Simulation summary

| Crystal | Symmetry | Case | Theory | Result |
|---|---|---|---|---|
| BiScO4 | P2/c | O vacancy | r2SCAN, against HSE06's band edges | oxygen vacancy donor level below the conduction band minimum 0.89 eV; acceptor ionization energy ΔE_A from the valence band edge 2.46 eV |
| NdAsTe (102) surface | Pnma | - | DFT-r2SCAN | surface energy γ 0.7 J m⁻² |
| CaB6O10 (calcium hexaborate) | P2_1/c | - | DFT-r2SCAN | G 40 GPa; Young's modulus E 101 GPa |
| Hf4SnC3 (10-11) surface | P6_3/mmc | - | r2SCAN+rVV10 | surface energy γ 2.5 J m⁻² |